Simulation summary

formula  symmetry  theory  spin-splitting energy ΔE (VB) [meV]  SOC-induced conduction-band spin splitting [meV]
orthorhombic Mg2TaN3  Cmc21, #36  r2SCAN + spin-orbit coupling  16  0.00